With PET-MAD-S 1.6 (machine-learned potential), we obtain for Al₆P₃Sb₂As [Pm] a longitudinal speed of sound in a polycrystal of 5.881 km/s, a transverse speed of sound in a polycrystal of 3.361 km/s and an elastic Debye temperature of 387.2 K.
With B3LYP, we obtain for BaSrSnPbO₆ [F4̄3m] a calculated band gap of 1.48 eV.